orthorhombic ordered GaP₀.₇₅As₀.₂₅ in P222₁, Te at the As position, 1 in 4; HSE06 hybrid DFT (remark: doubtful: it includes the strain energy of another functional's geometry); ΔE_sub: 1.66 eV
orthorhombic Ba₂Pt₅Au₅ in Pmmm, Sr at the Ba position (next to 6 Au and 12 Pt), 1 in 4; DFT (PBEsol); ΔE_sub: -0.05 eV
trigonal Sn₃Sb₂Se₆ in P3̄1m, Al at the Sn position (site 2 of 2), 1 in 9; HSE06 hybrid DFT (remark: doubtful: it includes the strain energy of another functional's geometry); ΔE_sub: -0.42 eV
monoclinic rhenium dioxide trifluoride in P2₁/c, N at the O position (site 2 of 2), 1 in 16; HSE06 hybrid DFT (remark: doubtful: it includes the strain energy of another functional's geometry); ΔE_sub: 4.49 eV
chalcopyrite copper gallium telluride, Pb at the Ga position, 1 in 8; DFT (PBEsol); ΔE_sub: 1.10 eV
MoNi2Si3 in Pmc21, Fe substituting for Mo, 1 in 4; PET-OMat-S (machine-learned potential); ΔE_sub: 0.48 eV
tetragonal RuCo₂CuAl₄ in P4/mmm, Au at the Co position (site 1 of 2), 1 in 8; MACE-MPA-0 (machine-learned potential); ΔE_sub: 0.55 eV
rhombohedral Ba₃Cr₂S₆ in R3̄c, N at the S position, 1 in 24; DFT (PBEsol) (remark: not the ground state); ΔE_sub: 1.79 eV
Hf4AuC2S in P-6m2, B substituting for C, 1 in 8; PET-OMAD-S (machine-learned potential); ΔE_sub: 0.90 eV
hexagonal barium aluminate in P6₃22, S at the O position (5-fold site), 1 in 24; MACE-MPA-0 (machine-learned potential); ΔE_sub: 3.62 eV
SrIr2B2 in Fddd, C substituting for B, 1 in 12; optB88-vdW (remark: doubtful: it includes the strain energy of another functional's geometry); ΔE_sub: 1.57 eV
Ti5Te4 in I4/m, Br substituting for Te, 1 in 12; r2SCAN meta-GGA; ΔE_sub: 0.47 eV
MoSi2-type Ti2Pd in I4/mmm, Rh substituting for Ti, 1 in 18; SevenNet-0 (machine-learned potential); ΔE_sub: -0.86 eV
tetragonal Ti₂MoNi₉ in P4/mmm, Ag at the Ni position (site 3 of 4), 1 in 36; DFT (PBEsol); ΔE_sub: 1.81 eV
monoclinic MgHg₆Te₇ in Cm, As at the Te position (site 7 of 7), 1 in 21; PBEsol+D3; ΔE_sub: 0.82 eV
La4AuBr5 in C2/m, I substituting for Br (site 2 of 3), 1 in 15; DFT (PBEsol) (remark: doubtful: it relaxed to a cell whose proportions differ from the given one's by over 8%); ΔE_sub: 0.45 eV
monoclinic ordered W₀.₅Mo₄.₅Ge₃ in C2, vanadium at the Mo position (6-fold site), 1 in 18; WC (remark: doubtful: it includes the strain energy of another functional's geometry); ΔE_sub: -0.81 eV
cubic SrYIr₄ in F4̄3m, La at the Sr position, 1 in 4; r2SCAN meta-GGA; ΔE_sub: -1.27 eV
fluorite-type PtSn₂, Lu at the Sn position, 1 in 16; r2SCAN meta-GGA; ΔE_sub: -2.11 eV
triclinic ZnFePO₅ in P1̄, As at the P position, 1 in 4; HSE06 hybrid DFT; ΔE_sub: 3.93 eV
MgZn7Se2Te6 in Cm, Cu substituting for Zn (site 6 of 7), 1 in 14; HSE06 hybrid DFT; ΔE_sub: 1.68 eV
monoclinic ZrSn₃S₄Se₄ in C2/m, I at the S position (next to 2 Sn and 1 Zr), 1 in 8; SevenNet-l3i5 (machine-learned potential); ΔE_sub: -0.20 eV
monoclinic ordered InP₀.₅As₀.₂₅Sb₀.₂₅ in Cm, C at the As position (site 2 of 2), 1 in 6; HSE06 hybrid DFT (remark: doubtful: it includes the strain energy of another functional's geometry); ΔE_sub: 3.29 eV
B2 RuAl in Pm-3m, Mo substituting for Al, 1 in 16; DFT-LDA (remark: doubtful: it includes the strain energy of another functional's geometry); ΔE_sub: 0.64 eV
monoclinic Rb₂BaSn₂Se₄ in C2/m, Sb at the Se position (6-fold site), 1 in 12; DFT (PBEsol); ΔE_sub: 1.78 eV
HgZn3Se2Te2 in R3m, In substituting for Zn (site 2 of 3), 1 in 12; r2SCAN meta-GGA; ΔE_sub: 0.89 eV
cubic Rb₂MgMnF₆ in Fm3̄m, In at the Mg position, 1 in 4; DFT (PBEsol); ΔE_sub: 5.10 eV
hexagonal titanium in P6/mmm, substitutional Rh dopant (11-fold site), 1 in 36; WC (remark: doubtful: it includes the strain energy of another functional's geometry); ΔE_sub: -1.16 eV
orthorhombic AgSe₃I in Pmna, S at the Se position (3-fold site), 1 in 24; HSE06 hybrid DFT; ΔE_sub: 0.16 eV
orthorhombic silver antimony sulfide in Pnma, Pb at the Sb position, 1 in 8; DFT (PBEsol); ΔE_sub: 0.25 eV
hexagonal In₃BN₄ in P6₃mc, C at the N position (site 1 of 2), 1 in 16; DFT (PBEsol); ΔE_sub: 2.93 eV
AgNi2AsO6 in R3, Pb substituting for Ag, 1 in 4; SOGGA (remark: doubtful: it includes the strain energy of another functional's geometry); ΔE_sub: -1.28 eV